DFT results

ordered InP₀.₅As₀.₅ [R3m, rhombohedral]; r²SCAN+D4; volume 26.8 A^3/atom
SnSe, 2D sheet, +1.2% in-plane biaxial strain; PBE; lowest ω_opt(Γ) (< 0 if imaginary) 47.41 cm-1
ordered CoNiSi₀.₅Ge₀.₅ [Pm, monoclinic], uniaxial strain ∥ [001]: +0.75%; PET-OMat-S (machine-learned potential); ΔE vs. the undeformed cell 0.413 meV per atom; stress along the uniaxial loading direction (positive for tension) 1.552 GPa
Pb2FeH6 [Fm-3m]; HSE06; calculated VBM–CBM gap 1.98 eV